With TASK on r²SCAN geometries, we obtain for Ta-doped rutile GeO2 (P42/mnm) with 4.17% of the Ge sites substituted (1.5×10²¹ cm⁻³) (neutral dopants in a periodic supercell, undoped r2SCAN lattice parameters, without SOC) (remark: not checked against measurements) a computed mean position of the majority-spin Ta d level in the band gap with respect to the valence band top of 3.42 eV, a computed majority-spin in-gap Ta d level, bottom relative to E_VBM of 3.41 eV, a computed maximum energy of the majority-spin Ta d-derived gap states above the VBM of 3.44 eV, a filling fraction of the majority-spin Ta d state in the bandgap of 100 % and a share on Ta of the majority-spin Ta d level in the gap of 77 %.